Computed values

We ran r²SCAN on a Ta_Hf-La_Hf pair in m-hafnium dioxide (charge 0, atom: O with 1 Ta at 1.96 Å and 2 Hf at 2.13 to 2.18 Å, 2.0 Å from the defect) and found that its ground-state partial charge on oxygen from Bader analysis is -1.25 e and its Δq_Bader(O) relative to the pristine bulk is 0.04 e.
We ran r²SCAN on a Hf_Al-C_Al pair in alpha-aluminium oxide (charge +2, atom: O with 1 C at 1.30 Å and 1 Al at 2.01 Å, 1.3 Å from the defect) and found that its ground-state partial charge on oxygen from Bader analysis is -1.37 e and its Δq_Bader(O) relative to the pristine bulk is 0.30 e.